[r²SCAN] RuPtO4 (Cmmm), ε_biax = -1.2% in the (001) plane: longest distance from Ru to its first shell of neighbours = 1.977 Å, strain normal to the (001) plane = 0.840 %
[r²SCAN] Ru2AgCu3 (Amm2), at 1.5 GPa: longest distance from Ru to its first shell of neighbours = 2.863 Å, change in volume = -0.798 %